DFT results

- Tl$_2$BaPaSe$_4$ (P2/m): r²SCAN+rVV10 calculated band gap 0.00 eV
- LaCo$_2$B$_6$ (Immm): DFT-r2SCAN quadrupole coupling size (Co) 11.2 MHz, highest NQR line (Co) 2.40 MHz
- Zr$_2$Pd$_9$Ag (P4/mmm): DFT-r2SCAN shear modulus 66.0 GPa, Young's modulus 175 GPa, Poisson ratio 0.33, density 10.9 g/cm³, hydrostatic bulk modulus 170 GPa, universal anisotropy index 0.74
- YScCF$_2$ (P3m1): DFT-r2SCAN mean electron effective mass 0.67 electron masses
- ScMnRhPd (F-43m): r²SCAN + SOC orbital moments (spins along a, Mn) 0.005 μB, orbital moments (spins along a, Rh) 0.018 μB, orbital moments (spins along a, Pd) 0.014 μB
- La$_2$V$_3$Si$_4$ (P2$_1$/c): DFT-r2SCAN volume 18.4 Å³ per atom
- Sc$_2$PtAs (Amm2): DFT-r2SCAN mean Bader charge (Sc) 1.66 e, mean Bader charge (Pt) -1.85 e, mean Bader charge (As) -1.46 e
- TiIn (P4/mmm): DFT-r2SCAN nearest neighbours (In–In) 2.98 Å, nearest neighbours (Ti–Ti) 2.98 Å